Simulation summary

FePCl8 in Pbcm by r2SCAN+U+rVV10 → maximum local magnetic moment 3.89 Bohr magnetons, volume magnetization μ_0M 0.00 T, energy advantage of parallel spin alignment over the best alternative arrangement -2 meV per magnetic atom